orthorhombic Tm5Hg2Te2 (space group Cmce) was studied in r²SCAN, with independent particles, where its k_film(365 nm) equals 1.43 and its thin-film refractive index (n) at λ = 365 nm equals 2.40. Within r²SCAN, with independent particles, hexagonal LaZnTl (space group P63/mmc) is found to have a k_film(365 nm) of 2.24 and a thin-film refractive index (n) at λ = 365 nm of 2.66. Within r²SCAN, with independent particles, tetragonal NpCo2Ge2 (space group I4/mmm) is found to have a k_film(365 nm) of 1.88 and a thin-film refractive index (n) at λ = 365 nm of 2.62. Within r²SCAN, with independent particles, eta-carbide-type Zr4Pd2O is found to have a k_film(365 nm) of 2.50 and a thin-film refractive index (n) at λ = 365 nm of 2.87. cubic MgPt7 (space group Fm-3m) was studied in r²SCAN+rVV10, with independent particles, where its k_film(365 nm) equals 2.79 and its thin-film refractive index (n) at λ = 365 nm equals 1.57. Within r²SCAN+rVV10, with independent particles, monoclinic Dy4Hg5Zn2 (space group P2/m) is found to have a k_film(365 nm) of 2.13 and a thin-film refractive index (n) at λ = 365 nm of 2.06. Within r²SCAN, with independent particles, CuSe (space group Cmcm) is found to have a k_film(365 nm) of 0.65 and a thin-film refractive index (n) at λ = 365 nm of 2.22. hexagonal Ca2Pd6As3 (space group P-62m) was studied in r²SCAN, with independent particles, where its k_film(365 nm) equals 2.36 and its thin-film refractive index (n) at λ = 365 nm equals 1.54. orthorhombic SrAgGe2 (space group Pnma) was studied in r²SCAN, with independent particles, where its k_film(365 nm) equals 2.62 and its thin-film refractive index (n) at λ = 365 nm equals 2.69. rhombohedral BOYS (space group R-3) was studied in r²SCAN with the gap of HSE06, with independent particles, where its k_film(365 nm) equals 0.00 and its thin-film refractive index (n) at λ = 365 nm equals 1.75. Within r²SCAN+rVV10, with independent particles, monoclinic Zr2Se2S (space group C2/m) is found to have a k_film(365 nm) of 0.90 and a thin-film refractive index (n) at λ = 365 nm of 2.41. orthorhombic Ti3ZnO (space group Cmcm) was studied in r²SCAN, with independent particles, where its k_film(365 nm) equals 2.59 and its thin-film refractive index (n) at λ = 365 nm equals 2.16. monoclinic In2V2O7 (space group C2/m) was studied in r²SCAN+U with the gap of HSE06, with independent particles, where its k_film(365 nm) equals 1.20 and its thin-film refractive index (n) at λ = 365 nm equals 1.81. Within r²SCAN, with independent particles, monoclinic hexavanadium tridecaoxide (space group C2/m) is found to have a k_film(365 nm) of 0.64 and a thin-film refractive index (n) at λ = 365 nm of 2.97. Within r²SCAN, with independent particles, cubic ScIrSb (space group F-43m) is found to have a k_film(365 nm) of 2.28 and a thin-film refractive index (n) at λ = 365 nm of 3.07. Within r²SCAN, with independent particles, monoclinic Ho2Ni5B4 (space group C2/m) is found to have a k_film(365 nm) of 2.33 and a thin-film refractive index (n) at λ = 365 nm of 2.26.